{"formula": "hexagonal MoTe2", "sg": "P6_3mc, #186", "xc": "rev-vdW-DF2", "computed band gap E_g [eV]": 0.00, "experiment": "MoTe2 (2H, P63/mmc): band gap 1.0 eV (bulk, indirect)"}
{"formula": "orthorhombic V2Rh3", "sg": "Immm, #71", "xc": "vdW-DF", "near-Fermi-level density of states (DOS, window half-width ≈ 0.2 eV) [states/eV per atom]": 1.074}
{"formula": "orthorhombic CrFeH", "sg": "Pmma, #51", "case": "under biaxial strain of +1.5% in the (100) plane, other dimensions fixed", "xc": "HSE06", "near-Fermi-level density of states (DOS, window half-width ≈ 0.2 eV) [states/eV per atom]": 0.509}
{"formula": "triclinic W3OsS4", "sg": "P-1, #2", "xc": "HSE06", "computed band gap E_g [eV]": 0.00}
{"formula": "CoCu2Sn4", "sg": "C2/m", "xc": "r²SCAN", "formation enthalpy [eV per atom]": 0.05}
{"formula": "orthorhombic Mg2Zn3S5", "sg": "Imm2, #44", "xc": "r²SCAN", "average volume per atom [A^3/atom]": 20.7}
{"formula": "orthorhombic Sr4TiCoO8", "sg": "Cmmm, #65", "case": "at 8 gigapascals", "xc": "PBEsol", "computed band gap E_g [eV]": 0.00}
{"formula": "rhombohedral SrMgSSe", "sg": "R3m, #160", "xc": "MACE-MPA-0 (machine-learned potential)", "Voigt–Reuss–Hill shear modulus [GPa]": 28.28, "Young's modulus (Voigt–Reuss–Hill average) [GPa]": 71.98, "elastic stiffness c11 [GPa]": 87.44, "elastic stiffness c12 [GPa]": 39.93, "elastic stiffness c13 [GPa]": 31.11, "elastic stiffness c33 [GPa]": 95.56}
{"formula": "orthorhombic Ta2Si2CGe3", "sg": "Cmm2, #35", "xc": "r²SCAN", "formation enthalpy [eV per atom]": 0.34}
{"formula": "tetragonal ZrVCu2Ge4", "sg": "P4mm, #99", "xc": "PET-OMat-S (machine-learned potential)", "average volume per atom [A^3/atom]": 15.4}
{"formula": "cubic W4GaTe4Se4", "sg": "F-43m, #216", "xc": "LDA", "remark": "doubtful: it includes the strain energy of another functional's geometry", "formation enthalpy [eV per atom]": -0.33}
{"formula": "monoclinic Sn2H2Cl4", "sg": "P2_1/c, #14", "case": "at 1.5 gigapascals", "xc": "rVV10", "average volume per atom [A^3/atom]": 22.2}
{"formula": "MoSe2", "sg": "P-6m2", "case": "at 1 GPa", "xc": "GFN1-xTB (tight binding)", "remark": "doubtful: it relaxed to a cell whose proportions differ from the given one's by over 8%", "average volume per atom [A^3/atom]": 20.3}
{"formula": "tetragonal K2CdGeO4", "sg": "I-4, #82", "xc": "MACE-MPA-0 (machine-learned potential)", "remark": "without LO-TO splitting", "highest Γ-point phonon frequency [1/cm]": 691}
{"formula": "monoclinic Ni4AgPdSn8", "sg": "C2/m, #12", "xc": "r²SCAN", "near-Fermi-level density of states (DOS, window half-width ≈ 0.4 eV) [states/eV per atom]": 0.337}
{"formula": "monoclinic Ba2VO3", "sg": "C2/m, #12", "case": "at the lattice parameters of Sr2VO3", "xc": "HISS", "computed band gap E_g [eV]": 2.18}
{"formula": "monoclinic In3Te2S2", "sg": "C2/m, #12", "xc": "MACE-MPA-0 (machine-learned potential)", "remark": "without LO-TO splitting", "highest Γ-point phonon frequency [1/cm]": 197}
{"formula": "orthorhombic OsCl4", "sg": "Cmmm, #65", "case": "+2% isotropic strain within the (001) plane", "xc": "r2SCAN+D3(BJ)", "net spin moment [μ_B/atom]": 0.00}
{"formula": "tetragonal Y2Pd5Si2", "sg": "P4/mmm, #123", "xc": "vdW-DF3-opt1", "formation enthalpy [eV per atom]": -0.97}
{"formula": "monoclinic Ba2Ag2Te2Se", "sg": "C2/m, #12", "xc": "PBEsol", "formation enthalpy [eV per atom]": -1.07}
{"formula": "cubic TiFe2Ga", "sg": "Fm-3m, #225", "case": "-0.75% isotropic strain within the (001) plane", "xc": "r²SCAN", "remark": "doubtful", "⟨v_F⟩ [10⁵ m/s]": 2.707, "spin polarization near the Fermi level [%]": -38.03, "maximum spin magnetic moment on a single atom [Bohr magnetons]": 2.507, "strain energy [meV/atom]": -12.09, "average in-plane normal stress (+ tensile, − compressive) [GPa]": 0.528}
{"formula": "tetragonal MnCoGa", "sg": "I4mm, #107", "xc": "PBEsol+DMFT", "largest paramagnetic-state d-shell local moment at long times [Bohr magnetons]": 3.014, "largest unscreened (instantaneous) d-shell local moment [Bohr magnetons]": 3.293}
{"formula": "tetragonal K2MgCl2I2", "sg": "I4/mmm, #139", "case": "at 2 gigapascals", "xc": "QSGW", "photon energy at which the absorption coefficient reaches 10 μm⁻¹ [eV]": 8.188, "spectral reflectance at 589 nm [%]": 6.703, "optical constant n at 589 nm": 1.699, "imaginary part of the refractive index at 589 nm": 0.000, "optical constant n at 193 nm": 1.942, "imaginary part of the refractive index at 193 nm": 0.000}
{"formula": "monoclinic Sc6BC", "sg": "P2/m, #10", "case": "+1.6% isotropic strain within the (001) plane", "xc": "r²SCAN", "d_max from B to its first coordination shell [Å]": 2.424, "strain component in the direction normal to (001) [%]": -0.628}
{"formula": "VNb6Au", "sg": "Amm2", "xc": "PET-MAD-S 1.6 (machine-learned potential)", "compression modulus [GPa]": 145}
{"formula": "cubic La2FeAlSe6", "sg": "Fm-3m, #225", "xc": "r²SCAN", "net spin moment [μ_B/atom]": 0.42}
{"formula": "tetragonal ScRhIn5", "sg": "P4/mmm, #123", "case": "-0.5% uniaxial strain parallel to [100]", "xc": "PBEsol", "average volume per atom [A^3/atom]": 21.3}
{"formula": "Ti3Ni3Si2Ge", "sg": "P-6", "xc": "MACE-MPA-0 (machine-learned potential)", "elastic stiffness c44 [GPa]": 119.6, "Poisson's ratio from the Hill-averaged bulk and shear moduli": 0.296, "isotropic aggregate V_P [km/s]": 6.652, "transverse wave speed c_T in a polycrystalline solid [km/s]": 3.583, "Debye characteristic temperature from elastic data [K]": 500.7}
{"formula": "monoclinic C7H5BrO2", "sg": "P2_1, #4", "xc": "LDA", "remark": "doubtful: it includes the strain energy of another functional's geometry", "formation enthalpy [eV per atom]": -0.28}
{"formula": "tetragonal Mg2SnTe4", "sg": "I-42m, #121", "xc": "optPBE-vdW", "direction-averaged hole mass m_h (harmonic mean) [mₑ]": 0.439, "Voigt–Reuss–Hill shear modulus [GPa]": 10.11, "Young's modulus (Voigt–Reuss–Hill average) [GPa]": 26.08, "elastic stiffness c11 [GPa]": 28.05, "elastic stiffness c12 [GPa]": 12.26}
{"formula": "TaW5Nb", "sg": "Fmm2", "xc": "MACE-MPA-0 (machine-learned potential)", "compression modulus [GPa]": 327}
{"formula": "orthorhombic InGaBi2", "sg": "Pmm2, #25", "xc": "PBEsol", "total-energy difference E − E(ordered I-42d) [meV/atom]": 7.725}